Simulation summary

[PBEsol ΔSCF on r2SCAN+rVV10 geometries] NiAl(110) (clean surface), surface Al atom (bonded to 6 Ni and 4 Al, and to C of the adsorbate; 0.1 Å below the adsorbate-free surface's top heavy atom; one of 2 alike) beside intact adsorbed C2H2, θ = 1.08 nm⁻² (remark: its lab check passed, but had no case like this): Al 2p3/2 relative binding energy (substrate line set to zero) = -0.07 eV
[PBEsol ΔSCF on r2SCAN+rVV10 geometries] amorphous Al2O3 with 7.2 OH per nm², surface Al atom (bonded to 5 O, and to O of the adsorbate; 3.4 Å below the adsorbate-free surface's top heavy atom) beside intact adsorbed H2O, coverage 0.90 per nm² (remark: one small patch, and a learned potential made the glass; the surface is metastable, as it has a lower form): Al 2p3/2 relative binding energy (substrate line set to zero) = 0.07 eV
[r2SCAN ΔSCF on r2SCAN+rVV10 geometries] RuAl(110) (clean surface), surface Al atom (bonded to 6 Ru and Al, and to F of the adsorbate; 0.2 Å above the adsorbate-free surface's top heavy atom; one of 2 alike) beside intact adsorbed WF6, θ = 1.00 nm⁻² (remark: its lab check passed, but had no case like this; partly dissociated, with a bond stretched by over 18%; at best metastable, as a reacted form is lower): Al 2p3/2 relative binding energy (substrate line set to zero) = 0.80 eV, initial-state contribution to the substrate-referenced aluminum 2p3/2 binding-energy shift = 0.87 eV, final-state term of ΔE_B(Al 2p3/2) relative to the substrate peak = -0.07 eV